Computed values

formula  symmetry  case  method  result
Ba2SrTi3O9  Cm  -  PBE  lattice constant a 9.895 Å; lattice constant b 5.674 Å; lattice constant c 6.952 Å
MgPbSeTe  R3m  -  r2SCAN  lattice constant a 4.244 Å; lattice constant c 21.32 Å
B20 RuGe  P2₁3  In on the Ge site, substituted fraction x = 1/16  LDA  lattice constant a 4.815 Å; mean distance from the doped site to its 13 nearest neighbours 2.811 Å; change in volume per atom 1.211 %
TiSi₂O₆  C222  -  PBEsol  lattice constant a 5.156 Å; lattice constant b 9.436 Å; lattice constant c 5.825 Å
TiSiC₂  P3m1  -  PBE  lattice constant a 3.212 Å; lattice constant c 10.60 Å
AuBr  Fddd  S on the Br site, doped at 1 in 16, biaxially strained by +2% in the (110) plane  PBE  lattice constant a 9.254 Å; lattice constant b 10.14 Å; lattice constant c 10.93 Å; mean distance from the doped site to its 2 nearest neighbours 2.240 Å; change in volume per atom -1.113 %
AlGaMgO₄  Imma  Cu on the Mg site, substituted fraction x = 1/4  PBEsol  lattice constant a 5.778 Å; lattice constant b 5.866 Å; lattice constant c 8.233 Å; mean distance from the doped site to its 4 nearest neighbours 1.964 Å; change in volume per atom -0.177 %
Ge4Si3C3  Cm  As substituting for Ge (site 3 of 4), 1 in 12  PBEsol  lattice constant a 5.932 Å; lattice constant b 3.423 Å; lattice constant c 14.90 Å; mean distance from the doped site to its 4 nearest neighbours 2.135 Å; change in volume per atom 2.129 %